Simulation summary

DFT-r2SCAN gives Ca4ZnIn2 in R-3m a NN Ca–In separation of 3.24 Å and a NN Ca–Zn separation of 3.26 Å.
r2SCAN+rVV10 gives rhombohedral Ag3 K2 P2 Rb1 in R-3m, No. 166 a NN Ag–P separation of 2.45 Å, a NN K–P separation of 3.24 Å and a NN Rb–K separation of 3.74 Å.
DFT-r2SCAN predicts that monoclinic Ag6 Au1 Zn2 in C2/m, No. 12 has a NN Au–Zn separation of 2.64 Å and a NN Ag–Zn separation of 2.69 Å.
DFT-r2SCAN gives orthorhombic Au1 Si2 Sr3 in Pnma, No. 62 a NN Au–Si separation of 2.58 Å and a NN Sr–Au separation of 3.17 Å.
r2SCAN+rVV10 predicts that C10H10ClNO4 in P21/m has a NN H–N separation of 1.02 Å, a NN C–H separation of 1.08 Å, a NN H–O separation of 1.19 Å, a NN C–O separation of 1.25 Å, a nearest-neighbour C–C distance of 1.34 Å and a NN C–Cl separation of 1.74 Å.
DFT-r2SCAN predicts that monoclinic Ag1 Ba4 In1 in C2/c, No. 15 has a NN Ba–Ag separation of 3.37 Å and a NN Ba–In separation of 3.62 Å.
r2SCAN+U predicts that 2H-barium cobaltate has a NN Co–O separation of 1.88 Å and a NN Ba–O separation of 2.84 Å.
DFT-r2SCAN predicts that hexagonal In2 Sr1 in P63/mmc, No. 194 has a nearest-neighbour In–In distance of 3.01 Å and a NN Sr–In separation of 3.34 Å.
r2SCAN+U gives Ag3PuCl2F6 in C2/m a NN Pu–F separation of 2.07 Å, a NN Ag–Cl separation of 2.46 Å and a NN Ag–F separation of 2.51 Å.
DFT-r2SCAN predicts that rhombohedral Cu1 O8 Se2 Tl1 in R-3, No. 148 has a NN Se–O separation of 1.63 Å, a NN Cu–O separation of 1.97 Å and a NN Tl–O separation of 2.98 Å.
DFT-r2SCAN predicts that orthorhombic In4 Sc3 Zr1 in Pmma, No. 51 has a NN Sc–In separation of 3.11 Å and a NN Zr–In separation of 3.14 Å.
DFT-r2SCAN predicts that orthorhombic Os1 Si3 Th2 in Fmmm, No. 69 has a NN Os–Si separation of 2.37 Å, a nearest-neighbour Si–Si distance of 2.37 Å, a NN Th–Os separation of 3.12 Å and a NN Th–Si separation of 3.17 Å.